chalcopyrite silver indium telluride (001)/cubic cadmium telluride (100) heterointerface, fit 2 by r2SCAN+rVV10 with dielectric-dependent hybrid r2SCAN band edges (remark: not checked against measurements) → band offset VBM(AgInTe2) − VBM(CdTe) 0.47 eV, band offset CBM(AgInTe2) − CBM(CdTe) -0.22 eV
rhombohedral barium titanate (11-20)/orthorhombic scandium(III) telluride (001) heterointerface by r2SCAN+rVV10 with HSE06 band edges → band offset VBM(BaTiO3) − VBM(Sc2Te3) -2.99 eV, band offset CBM(BaTiO3) − CBM(Sc2Te3) 0.34 eV
Pm-3m PbTiO3(110) on F-43m BeS(110) by r2SCAN+rVV10 → interface separation energy 1.19 J/m2, shortest nearest-neighbour distance across the interface 1.56 Å
chalcopyrite copper indium telluride (001)/cubic aluminum antimonide (100) heterointerface, fit 2 by r2SCAN+rVV10 (remark: not checked against measurements) → band offset VBM(CuInTe2) − VBM(AlSb) 0.57 eV, band offset CBM(CuInTe2) − CBM(AlSb) -0.40 eV